Calculated properties

## the product complex of the gas-phase ligand exchange Sn(CH3)2Cl2 + Al(CH3)3 → Sn(CH3)3Cl + Al(CH3)2Cl, singlet
ωB97X-D3(BJ) results
entropy relative to the separated reactants at 298 K and 1 bar: -169.2 J/(mol K)
r(Cl–Al) for the extra bond linking the two reactants: 2.41 angstrom
MBO of the extra Cl–Al bond between the two reactants: 0.46
Hirshfeld charge of the first reactant fragment: 0.10 e

## thermal ALD of TaSi2 on Si-terminated TaSi2(10-12) from TaH3Cp2, then SiH3CH3, doses: 10 Pa for 2 s then 100 Pa for 10 s, with 5 s purges
a mean-field microkinetic model on r²SCAN+rVV10//rev-vdW-DF2 (worse than guessing on published processes) results
remark: this model missed its lab check; the model has no sink for the precursor's carbon, so any that stays limits growth; saturation is unsure, as dense layers rebuild the surface; no growth of TaSi2, with solid SiC favoured; that may be false, as this functional puts deposition too far uphill
net growth per cycle of silicon at a deposition temperature of 400 °C: 0.00 atoms/nm²
net growth per cycle of tantalum at a deposition temperature of 400 °C: 0.00 atoms/nm²